We ran r²SCAN+rVV10 on Ag₂RhSiSe₅ (I4/mmm) and found that its crystal density is 5.66 g/cm3, its formation energy ΔEcp relative to the most competing phases is 267 meV atom⁻¹, its cohesive energy (E_coh) is 3.52 eV atom⁻¹ and its DOS at EF is 0.46 per eV per atom.

We ran r²SCAN+rVV10 on CuCoCr2Te6 (R3m) and found that its crystal density is 6.87 g/cm3, its formation energy ΔEcp relative to the most competing phases is 59 meV atom⁻¹, its cohesive energy (E_coh) is 3.44 eV atom⁻¹ and its DOS at EF is 0.32 per eV per atom.

We ran r²SCAN+rVV10 on tantalum phosphide (Ta₆P) (Cmcm) (spin-paired calculation) and found that its crystal density is 15.51 g/cm3, its cohesive energy (E_coh) is 8.05 eV atom⁻¹ and its DOS at EF is 0.481 per eV per atom.

We ran DFT (r2SCAN) on copper hafnium oxide (CuHfO₃) (P-1) and found that its crystal density is 8.64 g/cm3, its formation energy ΔEcp relative to the most competing phases is 61 meV atom⁻¹ and its cohesive energy (E_coh) is 6.28 eV atom⁻¹.

When BaYCuFeO₅ (P4mm) is calculated with DFT (r2SCAN), the crystal density is 6.14 g/cm3, the formation energy ΔEcp relative to the most competing phases is -7 meV atom⁻¹ and the cohesive energy (E_coh) is 5.65 eV atom⁻¹.

We ran r²SCAN+U on rhombohedral FeF3 (R-3c) and found that its crystal density is 3.66 g/cm3 and its formation energy ΔEcp relative to the most competing phases is -275 meV atom⁻¹. As measured, FeF3 (R-3c) has a density of 3.52 g/cm³ (D0_12).

We ran DFT (r2SCAN) on ordered Mo₅Ge₀.₄Si₁.₆ (C2/c) (spin-paired calculation) and found that its crystal density is 8.98 g/cm3, its cohesive energy (E_coh) is 5.57 eV atom⁻¹ and its DOS at EF is 0.505 per eV per atom.

When Rh₂Si₂Se (P2/m) is calculated with r²SCAN+rVV10, the crystal density is 6.81 g/cm3, the formation energy ΔEcp relative to the most competing phases is 69 meV atom⁻¹, the cohesive energy (E_coh) is 5.48 eV atom⁻¹ and the DOS at EF is 0.28 per eV per atom.

We ran DFT (r2SCAN) on intermetallic PaNiAg₄ (Cmcm) and found that its crystal density is 11.35 g/cm3, its formation energy ΔEcp relative to the most competing phases is 56 meV atom⁻¹, its cohesive energy (E_coh) is 3.80 eV atom⁻¹ and its DOS at EF is 0.64 per eV per atom.

When indium aluminum titanium oxide (InAl₂TiO₆) (P-1) is calculated with r²SCAN+U, the crystal density is 4.60 g/cm3 and the formation energy ΔEcp relative to the most competing phases is 86 meV atom⁻¹.

When BeSi₂Sb₂ (P1) is calculated with r²SCAN+rVV10, the crystal density is 4.38 g/cm3, the formation energy ΔEcp relative to the most competing phases is 70 meV atom⁻¹ and the cohesive energy (E_coh) is 3.75 eV atom⁻¹.

When gallium aluminum arsenide (Ga₅AlAs₆) (P6₃cm) is calculated with DFT (r2SCAN), the crystal density is 5.02 g/cm3, the formation energy ΔEcp relative to the most competing phases is 6 meV atom⁻¹ and the cohesive energy (E_coh) is 3.39 eV atom⁻¹.